Relaxed structures from a DFT study of Si2H6 adsorbed on Si-terminated CoSi2(111) precovered with 9.9 Cl per nm²

They can include metastable forms and reference structures, such as a clean host or a free molecule. Learned potentials proposed many of the starting structures, and made any amorphous part.

A slab (Cl11Co36H6Si74), relaxed in rev-vdW-DF2 with the first 54 atoms held:
127
Lattice="11.3475 0 0 -5.6737 9.8272 0 0 0 30" pbc="T T F"
Si 0 2.184 6
Si 3.783 2.184 6
Si 7.565 2.184 6
Si -1.891 5.46 6
Si 1.891 5.46 6
Si 5.674 5.46 6
Si -3.782 8.735 6
Si 0 8.735 6
Si 3.783 8.735 6
Co 1.891 1.092 6.772
Co 5.674 1.092 6.772
Co 9.456 1.092 6.772
Co 0 4.368 6.772
Co 3.783 4.368 6.772
Co 7.565 4.368 6.772
Co -1.891 7.643 6.772
Co 1.891 7.643 6.772
Co 5.674 7.643 6.772
Si 0 0 7.544
Si 3.783 0 7.544
Si 7.565 0 7.544
Si -1.891 3.276 7.544
Si 1.891 3.276 7.544
Si 5.674 3.276 7.544
Si -3.783 6.552 7.544
Si 0 6.552 7.544
Si 3.783 6.552 7.544
Si 1.891 1.092 9.088
Si 5.674 1.092 9.088
Si 9.456 1.092 9.088
Si 0 4.368 9.088
Si 3.783 4.368 9.088
Si 7.565 4.368 9.088
Si -1.891 7.643 9.088
Si 1.891 7.643 9.088
Si 5.674 7.643 9.088
Co 0 0 9.861
Co 3.783 0 9.861
Co 7.565 0 9.861
Co -1.891 3.276 9.861
Co 1.891 3.276 9.861
Co 5.674 3.276 9.861
Co -3.783 6.552 9.861
Co 0 6.552 9.861
Co 3.783 6.552 9.861
Si 0 2.184 10.633
Si 3.783 2.184 10.633
Si 7.565 2.184 10.633
Si -1.891 5.46 10.633
Si 1.891 5.46 10.633
Si 5.674 5.46 10.633
Si -3.782 8.735 10.633
Si 0 8.735 10.633
Si 3.783 8.735 10.633
Si 5.664 3.247 12.132
Si -1.881 3.262 12.141
Si 1.859 3.268 12.149
Si 3.767 6.534 12.136
Si 7.582 6.517 12.13
Si -1.889 9.798 12.133
Si 1.878 9.798 12.147
Si 5.67 9.807 12.135
Si -0.012 6.542 12.154
Co -0.036 2.158 13.037
Co 3.748 2.156 13.003
Co 7.552 2.152 12.998
Co 5.648 5.417 12.99
Co 1.855 5.461 12.995
Co -3.785 8.689 13.006
Co 3.757 8.695 12.994
Co -1.893 5.43 13.051
Co -0.013 8.73 13.064
Si 1.868 1.06 13.493
Si 9.447 1.055 13.545
Si 7.56 4.347 13.514
Si 3.743 4.365 13.505
Si 5.681 7.608 13.494
Si 5.654 1.115 13.569
Si 0.016 4.349 13.642
Si -1.879 7.62 13.572
Si 1.89 7.633 13.622
Si 8.28 2.533 15.208
Si 4.467 2.62 15.234
Si 6.387 5.86 15.226
Si 4.518 9.027 15.178
Si 0.77 9.238 15.213
Si 0.657 2.523 15.321
Si -1.165 5.883 15.316
Si 2.496 5.873 15.31
Si -3.039 9.108 15.253
Co 2.606 1.492 15.526
Co 4.456 4.824 15.55
Co 8.296 4.743 15.588
Co 6.434 8.029 15.588
Co 10.159 1.36 15.681
Co 6.328 1.595 15.728
Co -1.078 8.094 15.68
Co 0.657 4.652 15.849
Co 2.591 8.086 15.816
Si 0.781 0.349 16.593
Si 4.393 0.433 16.585
Si -1.325 3.534 16.632
Si 2.665 3.61 16.582
Si 6.339 3.84 16.582
Si -3.041 6.948 16.612
Si 4.522 6.916 16.613
Si 8.903 0.109 17.185
Si 0.743 7.633 17.188
Cl 7.185 1.234 17.789
Cl 0.604 5.604 17.91
Cl 1.062 0.455 18.628
Cl 4.232 0.584 18.632
Cl 2.794 3.532 18.644
Cl 6.296 3.986 18.646
Cl -1.477 3.377 18.695
Cl 4.534 6.688 18.66
Cl -2.999 6.929 18.679
Cl 0.777 8.264 19.183
Cl 3.774 9.697 19.169
H 2.735 5.788 20.842
H -0.984 5.874 20.875
H -0.137 3.745 21.673
Si -0.198 5.212 21.958
Si 1.97 6.093 22.086
H 1.931 7.575 22.272
H 2.691 5.488 23.247
H -0.911 5.413 23.255

A slab (Cl11Co36H6Si74), relaxed in rev-vdW-DF2 with the first 54 atoms held:
127
Lattice="11.3475 0 0 -5.6737 9.8272 0 0 0 30" pbc="T T F"
Si 0 2.184 6
Si 3.783 2.184 6
Si 7.565 2.184 6
Si -1.891 5.46 6
Si 1.891 5.46 6
Si 5.674 5.46 6
Si -3.782 8.735 6
Si 0 8.735 6
Si 3.783 8.735 6
Co 1.891 1.092 6.772
Co 5.674 1.092 6.772
Co 9.456 1.092 6.772
Co 0 4.368 6.772
Co 3.783 4.368 6.772
Co 7.565 4.368 6.772
Co -1.891 7.643 6.772
Co 1.891 7.643 6.772
Co 5.674 7.643 6.772
Si 0 0 7.544
Si 3.783 0 7.544
Si 7.565 0 7.544
Si -1.891 3.276 7.544
Si 1.891 3.276 7.544
Si 5.674 3.276 7.544
Si -3.783 6.552 7.544
Si 0 6.552 7.544
Si 3.783 6.552 7.544
Si 1.891 1.092 9.088
Si 5.674 1.092 9.088
Si 9.456 1.092 9.088
Si 0 4.368 9.088
Si 3.783 4.368 9.088
Si 7.565 4.368 9.088
Si -1.891 7.643 9.088
Si 1.891 7.643 9.088
Si 5.674 7.643 9.088
Co 0 0 9.861
Co 3.783 0 9.861
Co 7.565 0 9.861
Co -1.891 3.276 9.861
Co 1.891 3.276 9.861
Co 5.674 3.276 9.861
Co -3.783 6.552 9.861
Co 0 6.552 9.861
Co 3.783 6.552 9.861
Si 0 2.184 10.633
Si 3.783 2.184 10.633
Si 7.565 2.184 10.633
Si -1.891 5.46 10.633
Si 1.891 5.46 10.633
Si 5.674 5.46 10.633
Si -3.782 8.735 10.633
Si 0 8.735 10.633
Si 3.783 8.735 10.633
Si 5.664 3.248 12.132
Si -1.881 3.262 12.141
Si 1.86 3.268 12.149
Si 3.767 6.534 12.137
Si 7.581 6.517 12.129
Si -1.889 9.799 12.133
Si 1.879 9.798 12.147
Si 5.67 9.806 12.135
Si -0.011 6.543 12.153
Co -0.036 2.158 13.037
Co 3.749 2.156 13.003
Co 7.552 2.152 12.999
Co -1.893 5.431 13.05
Co 5.649 5.418 12.991
Co 1.854 5.461 12.999
Co -3.785 8.689 13.006
Co 3.757 8.695 12.995
Co -0.012 8.731 13.063
Si 1.869 1.06 13.493
Si 9.448 1.054 13.545
Si 7.561 4.347 13.514
Si 3.744 4.365 13.506
Si 5.681 7.608 13.495
Si 5.655 1.116 13.568
Si 0.015 4.348 13.639
Si -1.878 7.621 13.571
Si 1.89 7.633 13.622
Si 8.284 2.534 15.207
Si 4.47 2.622 15.234
Si 6.389 5.861 15.226
Si 4.521 9.029 15.178
Si 0.772 9.24 15.212
Si 0.661 2.525 15.32
Si -1.161 5.885 15.313
Si 2.501 5.877 15.31
Si -3.039 9.11 15.252
Co 2.609 1.494 15.525
Co 8.3 4.744 15.586
Co 4.459 4.825 15.551
Co 6.434 8.029 15.59
Co 10.163 1.362 15.68
Co 6.332 1.597 15.726
Co -1.077 8.096 15.678
Co 0.662 4.656 15.842
Co 2.594 8.089 15.815
Si 0.785 0.351 16.594
Si 4.397 0.435 16.582
Si -1.32 3.537 16.631
Si 2.669 3.612 16.583
Si 6.343 3.842 16.582
Si -3.038 6.948 16.605
Si 4.522 6.917 16.618
Si 8.907 0.113 17.182
Si 0.746 7.637 17.187
Cl 7.189 1.236 17.787
Cl 0.606 5.607 17.902
Cl 1.074 0.447 18.629
Cl 4.241 0.588 18.629
Cl 2.793 3.533 18.645
Cl 6.304 3.99 18.646
Cl -1.473 3.385 18.696
Cl 4.516 6.682 18.667
Cl -3.008 6.929 18.673
Cl 0.786 8.264 19.183
Cl 3.783 9.703 19.164
H -0.417 5.628 20.831
H -2.447 8.817 21.114
H -2.679 5.245 21.622
Si -1.377 5.907 21.939
Si -1.675 8.215 22.241
H -0.351 8.903 22.331
H -0.834 5.306 23.195
H -2.423 8.462 23.51

A slab (Cl11Co36H6Si74), relaxed in rev-vdW-DF2 with the first 54 atoms held:
127
Lattice="11.3475 0 0 -5.6737 9.8272 0 0 0 30" pbc="T T F"
Si 0 2.184 6
Si 3.783 2.184 6
Si 7.565 2.184 6
Si -1.891 5.46 6
Si 1.891 5.46 6
Si 5.674 5.46 6
Si -3.782 8.735 6
Si 0 8.735 6
Si 3.783 8.735 6
Co 1.891 1.092 6.772
Co 5.674 1.092 6.772
Co 9.456 1.092 6.772
Co 0 4.368 6.772
Co 3.783 4.368 6.772
Co 7.565 4.368 6.772
Co -1.891 7.643 6.772
Co 1.891 7.643 6.772
Co 5.674 7.643 6.772
Si 0 0 7.544
Si 3.783 0 7.544
Si 7.565 0 7.544
Si -1.891 3.276 7.544
Si 1.891 3.276 7.544
Si 5.674 3.276 7.544
Si -3.783 6.552 7.544
Si 0 6.552 7.544
Si 3.783 6.552 7.544
Si 1.891 1.092 9.088
Si 5.674 1.092 9.088
Si 9.456 1.092 9.088
Si 0 4.368 9.088
Si 3.783 4.368 9.088
Si 7.565 4.368 9.088
Si -1.891 7.643 9.088
Si 1.891 7.643 9.088
Si 5.674 7.643 9.088
Co 0 0 9.861
Co 3.783 0 9.861
Co 7.565 0 9.861
Co -1.891 3.276 9.861
Co 1.891 3.276 9.861
Co 5.674 3.276 9.861
Co -3.783 6.552 9.861
Co 0 6.552 9.861
Co 3.783 6.552 9.861
Si 0 2.184 10.633
Si 3.783 2.184 10.633
Si 7.565 2.184 10.633
Si -1.891 5.46 10.633
Si 1.891 5.46 10.633
Si 5.674 5.46 10.633
Si -3.782 8.735 10.633
Si 0 8.735 10.633
Si 3.783 8.735 10.633
Si 5.664 3.247 12.132
Si -1.881 3.262 12.141
Si 1.86 3.268 12.149
Si 3.767 6.535 12.137
Si 7.581 6.517 12.13
Si -1.889 9.798 12.133
Si 1.879 9.798 12.147
Si 5.671 9.806 12.135
Si -0.012 6.543 12.154
Co -0.036 2.158 13.036
Co 3.749 2.156 13.003
Co 7.552 2.153 12.998
Co 5.648 5.418 12.99
Co 1.854 5.461 12.997
Co -3.785 8.689 13.007
Co 3.757 8.695 12.995
Co -1.893 5.431 13.05
Co -0.013 8.731 13.064
Si 1.869 1.06 13.493
Si 9.448 1.055 13.544
Si 7.56 4.347 13.513
Si 3.744 4.365 13.505
Si 5.681 7.608 13.496
Si 5.655 1.115 13.569
Si 0.015 4.348 13.64
Si -1.878 7.621 13.572
Si 1.89 7.633 13.623
Si 8.281 2.534 15.207
Si 4.469 2.621 15.234
Si 6.388 5.861 15.227
Si 4.519 9.028 15.179
Si 0.771 9.239 15.213
Si 0.66 2.523 15.319
Si -1.163 5.884 15.315
Si 2.499 5.875 15.309
Si -3.039 9.108 15.254
Co 2.61 1.492 15.524
Co 4.458 4.825 15.549
Co 8.297 4.745 15.586
Co 6.433 8.029 15.592
Co 10.161 1.362 15.679
Co 6.33 1.595 15.729
Co -1.077 8.094 15.681
Co 0.66 4.653 15.844
Co 2.592 8.087 15.815
Si 0.783 0.351 16.592
Si 4.394 0.434 16.587
Si -1.322 3.537 16.625
Si 2.668 3.611 16.579
Si 6.341 3.841 16.582
Si -3.04 6.949 16.613
Si 4.52 6.915 16.619
Si 8.906 0.113 17.182
Si 0.748 7.634 17.19
Cl 7.187 1.235 17.79
Cl 0.605 5.602 17.905
Cl 1.07 0.46 18.625
Cl 4.238 0.582 18.635
Cl 2.803 3.536 18.64
Cl 6.302 3.99 18.646
Cl -1.484 3.378 18.691
Cl 4.51 6.679 18.667
Cl -3 6.928 18.679
Cl 0.792 8.26 19.184
Cl 3.785 9.704 19.164
H -0.756 5.968 20.75
H 0.649 2.467 20.988
H 2.151 4.162 21.859
H -2.229 4.429 21.91
Si 0.822 3.505 22.048
Si -0.895 5.101 21.956
H -0.841 5.969 23.171
H 0.813 2.828 23.38
